Computed values

At the r2SCAN+rVV10 level, the reaction H* + H* → H2(g) (recombinative desorption) at neighbouring atoms of two dimers in one row (Si-H and Si-H) on otherwise clean silicon (001)-2×1 surface with one phosphorus atom just beneath the site (2.36 nm² cell) (remark: not checked against measurements; a bare dimer is flat rather than buckled in some state) shows a reaction energy ΔE_r to the isolated products of 2.06 eV and an energy change of reaction up to the adsorbed products of 2.23 eV.

According to r2SCAN+rVV10//rev-vdW-DF2, C2H2* dissociation to CHC* + H* on Ni-terminated δ-Ni2Si(100) (cell axes ordered b < a < c) (remark: not checked against measurements) has a reaction energy relative to isolated adsorbed species, without coadsorbate interactions of 0.60 eV.

According to rev-vdW-DF2, the elementary step CH3CH2CH2* + * → CH3CHCH2* + H* on Al3Ti(110) with Al termination (remark: not checked against measurements) has a reaction energy relative to isolated adsorbed species, without coadsorbate interactions of 0.52 eV.

According to rev-vdW-DF2, the HF* + O* -> OH* + F* step on the Rh(211) slab (remark: not checked against measurements) has a reaction energy relative to isolated adsorbed species, without coadsorbate interactions of -0.75 eV.

At the HSE06-D3(BJ)//r2SCAN+rVV10 level, the reaction N-H* + AlH3(NMe3) → N-AlH2(NMe3)* + H2 (AlH3(NMe3) = trihydrido(trimethylamine)aluminium) on NH2/NH-terminated amorphous Si3N4 (4.3 NH2/nm², 4.3 NH/nm²) (1.16 nm² cell) (remark: not checked against measurements; its edge-sharing tetrahedra may be unusually reactive; one patch of a glass that a learned potential made; the slab has a lower form) shows an energy change of reaction from isolated reactants to adsorbed products of -1.47 eV, an overall energy change of reaction from isolated reactants to isolated products of -1.33 eV, a net reaction energy with reactants and products at infinite separation and the surface annealed of -1.31 eV and a product desorption energy of 0.15 eV.

At the rev-vdW-DF2//r2SCAN+rVV10 level, the reaction WCl5 → WCl4* + Cl* on bare W(110) (1.13 nm² cell) (remark: not checked against measurements) shows an energy change of reaction from isolated reactants to adsorbed products of -5.73 eV.

At the ωB97M-V//r2SCAN+rVV10 level, the reaction NH2* + BuSH → SBu* + NH3 (BuSH = butanethiol) on amorphous Si2N2O with 1.7 NH2, 3.4 OH and 3.4 NH per nm² (1.18 nm² cell) (remark: not checked against measurements; its edge-sharing tetrahedra may be unusually reactive; one patch of a glass that a learned potential made; the gaseous product is hardly bound there; the slab has a lower form) shows an energy change of reaction from isolated reactants to adsorbed products of -0.33 eV.

At the r2SCAN+rVV10//rev-vdW-DF2 level, the reaction Ru(acac)2(CO)* → Ru(acac)(CO)* + acac* on Al-terminated RuAl(100) (acac: acetylacetonate) (remark: this method puts whole depositions too far uphill) shows a reaction energy relative to isolated adsorbed species, without coadsorbate interactions of 0.04 eV.

At the ωB97M-V//r2SCAN+rVV10 level, the reaction Si-H* + GeH4 → Si-GeH3* + H2 on hydrogen-terminated silicon (110) surface with one H atom on each topmost Si (1.25 nm² cell) (remark: not checked against measurements) shows a reaction energy (from the separated reactants to the separated products, with the product in its lowest form found) of -0.17 eV.

According to rev-vdW-DF2, the reaction Mo(PhEt)* + O* → Mo(cyclo[C(CHCH3)CHCHCHCHCH])* + OH* on Mo(111) (PhEt: ethylbenzene) (remark: this method puts whole depositions too far uphill) has a reaction energy relative to isolated adsorbed species, without coadsorbate interactions of 0.38 eV.

At the r2SCAN+rVV10//rev-vdW-DF2 level, the reaction Ir(cyclo[C(CH2)CHCHCHCH])(cod)* → Ir(cod)* + cyclo[C(CH2)CHCHCHCH]* on Ir(211) (cod: 1,5-cyclooctadiene) (remark: this method puts whole depositions too far uphill) shows a reaction energy relative to isolated adsorbed species, without coadsorbate interactions of -1.13 eV.

At the HSE06-D3(BJ)//r2SCAN+rVV10 level, the reaction O-H* + MoCp2H2 → O-MoH2(C5H5)* + CpH (with that O pulled off the surface; MoCp2H2 = bis(cyclopentadienyl)dihydridomolybdenum) on Cu2O(100) with a bridging OH density of 5.6 nm⁻², as a model of the native oxide on Cu (1.43 nm² cell) (remark: not checked against measurements; other bonds change too) shows an energy change of reaction from isolated reactants to adsorbed products of 0.23 eV, an overall energy change of reaction from isolated reactants to isolated products of 0.21 eV and a product desorption energy of -0.02 eV.

At the RPBE//rev-vdW-DF2 level, the reaction Ti(CH3NCH2)(N(CH3)2)* → Ti(N(CH3)2)* + CH3NCH2* on Si-terminated TiSi(210) (axes b < c < a) (remark: this method puts whole depositions too far uphill) shows a reaction energy relative to isolated adsorbed species, without coadsorbate interactions of 1.13 eV.

According to r2SCAN+rVV10//rev-vdW-DF2, the reaction CNH* → NH* + C* on Si-terminated ZrSi2(021) (axes c < a < b) (remark: not checked against measurements) has a reaction energy relative to isolated adsorbed species, without coadsorbate interactions of -1.55 eV.

According to r2SCAN+rVV10//rev-vdW-DF2, the dissociation of CNH2* into CNH* and H* on the Si-terminated HfSi(210) surface (lattice parameters b < c < a) (remark: not checked against measurements) has a reaction energy relative to isolated adsorbed species, without coadsorbate interactions of 0.25 eV.

According to rev-vdW-DF2//r2SCAN+rVV10, the reaction O-H* + HfCp2Me2 → O-Hf(C5H5)Me2* + CpH (HfCp2Me2 = bis(cyclopentadienyl)dimethylhafnium) at a full inhibitor layer of acetic acid (bound by AcOH + OH* → C2H3O2* + H2O; 6.7 per nm²), less one molecule per cell, on OH-terminated amorphous HfO2 (6.7 OH nm⁻²) (1.19 nm² cell) (remark: not checked against measurements; a surface atom is drawn up, over an unknown barrier; one patch of a glass that a learned potential made) has an energy change of reaction from isolated reactants to adsorbed products of -0.42 eV and an overall energy change of reaction from isolated reactants to isolated products of -0.11 eV.